DFT results

Lu<sub>2</sub>YS<sub>4</sub> in C2/m, wavelength: 633, thickness: 10
functional: GGA-PBEsol
mean absorption of a small sphere in water from 400 to 700 nm: 3.7 μm² per μm³
mean absorption of a small sphere in water from 700 to 1350 nm: 20.3 μm² per μm³
mean ε2 of the transitions between bands from 800 to 2500 nm: 2.7

K<sub>5</sub>(NO<sub>2</sub>)(OH)<sub>4</sub> in P1
functional: HSE06+D3
energy of formation: -1.33 eV per atom

Sc<sub>3</sub>B<sub>2</sub>N<sub>3</sub> in Cmmm
functional: r²SCAN
density: 4.04 g/cm³
energy above competing phases: 67 meV/atom
cohesive energy: 6.51 eV/atom
states at Fermi level: 0.13 per eV per atom

Th<sub>2</sub>(CN<sub>2</sub>)N<sub>2</sub> in P-3m1
functional: r2SCAN, of the electrons alone, at long wavelengths
refractive index: 2.361
birefringence: 0.240